Within r²SCAN+U+rVV10, VRe2O9 (No. 36) is found to have an average electron effective mass of 3.10 m₀.

SrLa4Te5 (No. 12) was studied in r²SCAN+rVV10, where its occupation n_5d per La atom equals 2.2, its occupation n_4f per La atom equals 0.2, its band center ε_4f − EF of occupied La states equals -2.08 eV, its occupation n_5s per Te atom equals 1.6, its band center ε_5s − EF of occupied Te states equals -12.21 eV and its occupation n_5p per Te atom equals 4.6.

Within r²SCAN+U shifted to the HSE06 gap, AgCoTeO6 (Cc) is found to have a computed E_onset − Eg of 0.06 eV, a direct optical absorption onset E_onset at 10 μm⁻¹ of 1.84 eV, an α at 589 nm (direct transitions only) of 47 per μm and an ideal solar cell efficiency η (thickness L = 0.5 μm, direct absorption) of 26.9 %.

Within r2SCAN, YCuGa6 (No. 123) is found to have a 4d-projected local density of states at the Fermi level per eV per yttrium atom of 0.23, a 3d-projected local density of states at the Fermi level per eV per copper atom of 0.026, a 4s-projected local density of states at the Fermi level per eV per gallium atom of 0.049 and a 4p-projected local density of states at the Fermi level per eV per gallium atom of 0.12.

Within r2SCAN, CaPdSn3 (No. 107) is found to have a Fermi-level density of states g(EF) in the presence of SOC of 0.29 per eV per atom.

Within r2SCAN, Hf4InGaP2 (P-6m2) is found to have a volume of 19.8 Å³/atom.

Ru2Rh3Pt3 (No. 71) was studied in r2SCAN, where its occupation n_4d per Ru atom equals 7.1, its band center ε_4d − EF of occupied Ru states equals -3.23 eV, its occupation n_4d per Rh atom equals 8.2, its band center ε_4d − EF of occupied Rh states equals -2.94 eV, its occupation n_5d per Pt atom equals 8.8 and its band center ε_5d − EF of occupied Pt states equals -3.99 eV.

BiAlS2 (No. 13) was studied in HSE06, where its computed band gap equals 0.00 eV.

ZrTe2S6 (C2/m) was studied in r²SCAN+rVV10, where its first-order pressure coefficient of the electronic gap equals -39.8 meV/GPa, its computed band gap volume deformation potential equals 1.02 eV and its incompressibility K equals 25.6 GPa.

MoNiSi (Pnma) was studied in r2SCAN, where its σ_abs/V for a small spherical nanoparticle in water at λ = 400–700 nm equals 13 μm²/μm³ and its σ_abs/V for a small spherical nanoparticle in water at λ = 700–1350 nm equals 4.6 μm²/μm³.

Within r2SCAN, Sr4Ca (No. 12) is found to have an average volume of strontium atoms by Bader partitioning of 48.4 Å^3 and an average volume of calcium atoms by Bader partitioning of 75.2 Å^3.

Nb2Ir2GeSi (No. 6) was studied in r2SCAN, where its volume equals 17.6 Å³/atom.

Ca4PI5 (No. 12) was studied in r²SCAN+rVV10, where its volume equals 35.1 Å³/atom.

Within r2SCAN, LiBa3Os2O9 (No. 194) (remark: metallic, and in good metals electrons carry most of the heat) is found to have a bulk modulus divided by modulus of rigidity of 2.51, a vl of 4.34 km/s, a transverse wave speed cT of 2.22 km/s, a mean sound velocity vm of 2.48 km/s, a T_Debye of 309 K and a minimum lattice thermal conductivity κ_min of 0.85 W/(m K).

Ni3Cu (No. 65) was studied in r2SCAN, where its volume equals 10.8 Å³/atom.

Within r²SCAN+rVV10, Y4Bi2PSe (No. 10) is found to have a 4d-projected local density of states at the Fermi level per eV per yttrium atom of 0.43, a 6s-projected local density of states at the Fermi level per eV per bismuth atom of 0.002, a 6p-projected local density of states at the Fermi level per eV per bismuth atom of 0.11, a 3p-projected local density of states at the Fermi level per eV per phosphorus atom of 0.057 and a 4p-projected local density of states at the Fermi level per eV per selenium atom of 0.046.